First-principles data

Calculations on gaseous AsH2Me⁺ (doublet, cation of: methylarsine) with ωB97X-D3(BJ) yield an energy of zero-point vibrations of 1.429 eV, a minimum harmonic frequency ω_min of 154 cm⁻¹ and a largest harmonic wavenumber of 3207 cm⁻¹.

With ωB97X-D3(BJ), we obtain for gaseous Sn(vinyl)2⁺ (doublet, cation of: divinyltin) an energy of zero-point vibrations of 2.273 eV.

With ωB97X-D3(BJ), we obtain for gaseous CrOCl2⁻ (quartet, anion of: dichlorooxochromium) an energy of zero-point vibrations of 0.132 eV.

Calculations on gaseous MoOCl(OH) (name: chloro(hydroxo)oxomolybdenum) with ωB97X-D3(BJ) yield an energy of zero-point vibrations of 0.460 eV, a minimum harmonic frequency ω_min of 109 cm⁻¹ and a largest harmonic wavenumber of 3942 cm⁻¹.